DFT results

formula & case & functional & remark & Zn 2p core-level binding energy shift relative to the Zn average in the defect-free film [eV] \\
\hline
melt-quenched amorphous InGaZnO4 (quench rate 3 K/ps) & Zn atom (with a share of the trapped electrons; neighbours O at 2.07, 2.12 and 2.16 Å; nearest metal Ga at 2.61 Å; 1.68 Å from the defect) at an O vacancy holding one H (charge -1; as H on metal; the missing O was bonded to 2 Ga and 1 Zn; nearest metals Ga at 1.6 Å, Zn at 1.7 Å, Ga at 2.1 Å, Ga at 3.1 Å and Zn at 3.5 Å) & r²SCAN ΔSCF & not checked against measurements; a learned potential made the glass; it may ionize in a larger cell; metals trap two of the electrons, and in HSE06 such forms are almost never as stable as charge +1; without the cell's charged background, about 0.2 eV higher per unit of positive charge & 0.09 \\